First-principles data

crystal & symmetry & case & experiment & functional & remark & result \\
\hline
tetragonal Ni$_3$P$_2$ & P-4m2 & +3% uniaxial strain along [100] & - & HSE & - & electronic density of states near the Fermi level (within about 0.2 eV) 0.403 states/eV per atom; strain energy per atom -0.965 meV per atom; uniaxial tensile stress (negative in compression) -0.062 GPa \\
monoclinic ordered Mg$_{0.2}$Cd$_{0.4}$Hg$_{0.4}$Te & C2/m & - & - & OFR2 & - & electronic density of states near the Fermi level (within about 0.2 eV) 0.443 states/eV per atom \\
hexagonal zirconium nitride & P-62m & - & ZrN (fcc, Fm-3m): Young's modulus 510 GPa; ZrN (rock salt, Fm-3m): shear modulus 153 GPa (average shear modulus) & GGA-PBEsol & - & electronic density of states near the Fermi level (within about 0.2 eV) 0.677 states/eV per atom; Voigt–Reuss–Hill shear modulus 81.70 GPa; VRH Young's modulus 218.4 GPa; second-order elastic constant C$_{11}$ 305.5 GPa; second-order elastic constant C$_{12}$ 215.4 GPa; second-order elastic constant C$_{13}$ 123.3 GPa \\
Hf1 Ir1 O6 Sr2 & C2/m, monoclinic & - & - & BEEF-vdW & - & electronic density of states near the Fermi level (within about 0.2 eV) 0.421 states/eV per atom; spin polarisation near the Fermi level -63.39 %; largest local spin magnetic moment μ$_{spin}$ 0.601 μB \\
tetragonal Fe$_4$IrGa$_5$ & P4/mmm & - & - & LDA & - & electronic density of states near the Fermi level (within about 0.2 eV) 0.889 states/eV per atom; spin polarisation near the Fermi level -58.93 %; largest local spin magnetic moment μ$_{spin}$ 0.694 μB \\
BaYSb & I4/mmm & - & - & LAK & - & electronic density of states near the Fermi level (within about 0.2 eV) 1.284 states/eV per atom \\
tetragonal tungsten digermanide & I4/mmm & +1.2% biaxial strain in the (001) plane & - & HSE & - & electronic density of states near the Fermi level (within about 0.2 eV) 0.094 states/eV per atom; strain energy per atom 5.946 meV per atom; average in-plane stress (σ$_{xx}$ + σ$_{yy}$)/2 (tensile > 0) 5.184 GPa \\
cubic MnCuCoAl & F-43m & - & - & r²SCAN & - & electronic density of states near the Fermi level (within about 0.2 eV) 0.451 states/eV per atom; mean Fermi velocity ⟨v$_F$⟩ 5.583 10⁵ m/s; spin polarisation near the Fermi level -28.79 %; Voigt–Reuss–Hill shear modulus 72.59 GPa; VRH Young's modulus 184.4 GPa; second-order elastic constant C$_{11}$ 173.7 GPa \\
monoclinic SnWSSe$_3$ & Pm & - & - & HSE & - & electronic density of states near the Fermi level (within about 0.2 eV) 0.195 states/eV per atom \\
tetragonal Ni$_5$AlSe$_2$ & I4/mmm & +2.25% biaxial strain in the (001) plane & - & rev-vdW-DF2 & - & electronic density of states near the Fermi level (within about 0.2 eV) 0.607 states/eV per atom; strain energy per atom 5.912 meV per atom; average in-plane stress (σ$_{xx}$ + σ$_{yy}$)/2 (tensile > 0) 2.829 GPa \\
orthorhombic Cu$_3$In & Pmmn & - & - & r2SCAN+SOC & - & electronic density of states near the Fermi level (within about 0.2 eV) 0.326 states/eV per atom \\
La4SnPbGe4 & P4/m & - & - & optPBE-vdW & - & electronic density of states near the Fermi level (within about 0.2 eV) 0.488 states/eV per atom \\
tetragonal Cs$_3$FeSe$_4$ & I4/mmm & - & - & GGA-PBEsol & not the ground state & electronic density of states near the Fermi level (within about 0.2 eV) 0.749 states/eV per atom; spin polarisation near the Fermi level -31.39 % \\
orthorhombic Hf$_4$Zr$_2$FeAs$_2$ & Amm2 & -3% uniaxial strain along [010] & - & HSE & - & electronic density of states near the Fermi level (within about 0.2 eV) 0.535 states/eV per atom; strain energy per atom 10.71 meV per atom; uniaxial tensile stress (negative in compression) -6.062 GPa \\
ZrCo4Cu & F-43m & spins tetrahedral & - & BLYP & - & electronic density of states near the Fermi level (within about 0.2 eV) 1.878 states/eV per atom; largest local spin magnetic moment μ$_{spin}$ 0.402 μB; energy relative to the state initialized with parallel spins 95.36 meV per Co atom \\
rhombohedral MgCu$_4$P$_2$ & R-3m & +2% uniaxial strain along [11-20], other dimensions held & - & GGA-PBEsol & - & electronic density of states near the Fermi level (within about 0.2 eV) 0.150 states/eV per atom; strain energy per atom 2.947 meV per atom; uniaxial tensile stress (negative in compression) 3.624 GPa \\
tetragonal Zr$_2$MnZn & P4/mmm & at 7.5 GPa & - & mBEEF & - & electronic density of states near the Fermi level (within about 0.2 eV) 0.675 states/eV per atom; mean Fermi velocity ⟨v$_F$⟩ 3.822 10⁵ m/s \\
cubic PuIn$_3$ & Pm-3m & - & - & GGA-PBEsol & not the ground state; doubtful & electronic density of states near the Fermi level (within about 0.2 eV) 2.394 states/eV per atom; spin polarisation near the Fermi level 78.04 %; largest local spin magnetic moment μ$_{spin}$ 5.258 μB \\
Zr4AuC2As & P-6m2 & on the lattice of Ti4AuC2As & - & vdW-DF2 & - & electronic density of states near the Fermi level (within about 0.2 eV) 0.481 states/eV per atom \\
ZrTiSe4 & P2/m & -3% uniaxial strain along [010] & - & rVV10 & - & electronic density of states near the Fermi level (within about 0.2 eV) 0.217 states/eV per atom; strain energy per atom 6.884 meV per atom; uniaxial tensile stress (negative in compression) -2.965 GPa \\
trigonal Y$_2$Pt$_4$CdGa & P-3m1 & - & - & M06-SX & - & electronic density of states near the Fermi level (within about 0.2 eV) 0.326 states/eV per atom \\
VCrPt6 & P4/mmm & +0.75% biaxial strain in the (001) plane & - & r²SCAN & - & electronic density of states near the Fermi level (within about 0.2 eV) 0.955 states/eV per atom; spin polarisation near the Fermi level 44.90 %; largest local spin magnetic moment μ$_{spin}$ 3.390 μB; strain energy per atom 1.928 meV per atom; average in-plane stress (σ$_{xx}$ + σ$_{yy}$)/2 (tensile > 0) 2.498 GPa \\
Pd3Sb2 & Ibam & - & - & HSEsol & - & electronic density of states near the Fermi level (within about 0.2 eV) 0.334 states/eV per atom \\
Ti2Ir3CuSi4 & P-4m2 & - & - & r²SCAN & - & electronic density of states near the Fermi level (within about 0.2 eV) 0.617 states/eV per atom; Voigt–Reuss–Hill shear modulus 45.66 GPa; VRH Young's modulus 126.6 GPa; second-order elastic constant C$_{11}$ 204.3 GPa; second-order elastic constant C$_{12}$ 171.7 GPa; second-order elastic constant C$_{13}$ 156.5 GPa \\
cubic MgSn$_3$N & Pm-3m & - & - & TPSS & - & electronic density of states near the Fermi level (within about 0.2 eV) 0.886 states/eV per atom \\
A15 Cr$_3$Rh & - & -1% biaxial strain in the (001) plane & - & LDA & - & electronic density of states near the Fermi level (within about 0.2 eV) 1.613 states/eV per atom \\
ZrTiSn2Se2 & P4mm & at 4 GPa & - & HSEsol & - & electronic density of states near the Fermi level (within about 0.2 eV) 0.220 states/eV per atom \\
Ti3Pd2PtIn3 & P-62m & +2.4% uniaxial strain along [0001] & - & HSE & - & electronic density of states near the Fermi level (within about 0.2 eV) 0.296 states/eV per atom; largest local spin magnetic moment μ$_{spin}$ 0.736 μB \\
trigonal Ag$_2$Si$_3$ & P-3m1 & on the lattice of Pt2Si3 & - & HSE & - & electronic density of states near the Fermi level (within about 0.2 eV) 0.324 states/eV per atom \\
tetragonal MnCoGa & I4mm & - & - & r²SCAN & - & electronic density of states near the Fermi level (within about 0.2 eV) 0.177 states/eV per atom; mean Fermi velocity ⟨v$_F$⟩ 9.341 10⁵ m/s; spin polarisation near the Fermi level 91.12 %; largest local spin magnetic moment μ$_{spin}$ 3.624 μB; orbital magnetic moment of the most magnetic element 0.015 μB \\
trigonal Nb$_2$ZrSeTe$_5$ & P3m1 & - & - & HSE06+D3(BJ) & - & electronic density of states near the Fermi level (within about 0.2 eV) 0.440 states/eV per atom \\
tetragonal MoNi$_3$Cu$_4$ & P-4m2 & on the lattice of CoNi3Cu4 & - & LDA & - & electronic density of states near the Fermi level (within about 0.2 eV) 1.055 states/eV per atom \\